{"formula": "Lu12Ni4Si3", "sg": "Immm, #71", "xc": "the learned potential PET-OMATPES, at its own relaxed structure and not DFT's", "volume in a learned potential, at its own relaxed structure [Å³ per atom]": 21.95, "formation energy in a learned potential, at its own relaxed structures [eV per atom]": -0.459, "energy above rivals in a learned potential, at its own relaxed structures [meV per atom]": 88}
{"formula": "TlLuO2", "sg": "R-3m, #166", "xc": "r2SCANh", "calculated least direct gap [eV]": 2.19, "calculated band gap with spin-orbit coupling [eV]": 1.76, "density [g/cm³]": 10.62, "energy above competing phases [meV/atom]": 111}
{"formula": "Ni4Be2GaSi", "sg": "P4/mmm, #123", "xc": "r2SCAN meta-GGA", "magnetic moment [μB/atom]": 0.00}
{"formula": "Ca2Ni3Ru3B4", "sg": "Cmmm, #65", "xc": "r2SCAN meta-GGA", "density [g/cm³]": 6.90, "cohesive energy [eV/atom]": 5.50, "states at Fermi level [per eV per atom]": 0.22}